Computed values

crystal & symmetry & system & theory & remark & result & observed \\
\hline
AgAl & P6₃/mmc & - & DFT-r2SCAN & - & elastic stiffness coefficient c13 64.63 GPa; elastic stiffness coefficient c33 198.3 GPa; elastic stiffness coefficient c44 34.44 GPa; orientationally averaged unscreened plasma frequency 7.098 eV; intraband plasma energy for polarisation parallel to the basal plane 7.255 eV; Drude plasma energy ħω_p along the c axis 6.774 eV & - \\
CoCuGa₂ & Fm-3m & - & DFT-PBE & - & density of states within about 0.2 eV of the Fermi energy 0.519 states/eV per atom; ⟨v_F⟩ 5.724 10⁵ m/s & - \\
GaBAs₂ & P-4m2 & - & PET-OMAD-S (machine-learned potential) & - & isotropic shear modulus μ (Hill approximation) 57.37 GPa; Hill-averaged Young's modulus 142.6 GPa; Γ-point frequency of the computational cell's topmost phonon branch 595.0 1/cm; ν_VRH 0.243; speed of sound (longitudinal, polycrystalline) 5.607 km/s; transverse elastic wave velocity in the polycrystal 3.268 km/s & - \\
cubic perovskite CsCdF3 & Pm-3m & - & DFT-PBEsol & - & electron effective mass m* 0.40 m₀ & - \\
Au & Fm-3m & - & DFT-r2SCAN & - & e-ph coupling constant 0.207; conduction-electron mean free path at 300 K 30.70 nm & electron–phonon coupling constant = 0.13 (femtosecond pump-probe reflectivity) \\
hexagonal VB₂ & - & - & PET-OMAD-S (machine-learned potential) & without LO-TO splitting & highest-frequency Γ mode without LO–TO splitting 932 1/cm & - \\
wurtzite ZnO & - & pressure: 6 GPa & PBE+D3(BJ) & - & hole effective mass m_h* harmonically averaged over directions 0.462 m₀ & ZnO (P63mc) at ambient pressure: hole mass = 0.59 m_e (overall value) \\
LaAl₆ & Pm-3m & - & MACE-MPA-0 (machine-learned potential) & - & mean atomic volume 31.4 Å³/atom & - \\